We ran rVV10 on a 2D slab of PbGeBr<sub>2</sub>I<sub>2</sub> (P2/m) (3 layers) and found that its mean distance to the nearest neighbour is 2.987 Å, its height between the outermost atoms is 17.24 Å and its mean spacing of the layers is 6.640 Å.
We ran PBEsol on a neutral O vacancy (next to 2 As and 1 Ni) in NiAs2O4 (P42/mbc) (28-atom cell) and found that its mean outward shift of the defect site's first shell of neighbours is -0.344 Å and its largest shift of a host atom is 0.630 Å.
We ran r2SCAN+rVV10 on a 2D slab of tantalum tin selenide TaSnSe<sub>4</sub> (P2/m) (2 layers) and found that its work function is 5.43 eV.
When a (110)-oriented surface of zincblende iron mononitride (16.2 Å film) is calculated with RPBE (remark: doubtful), the work function is 4.50 eV.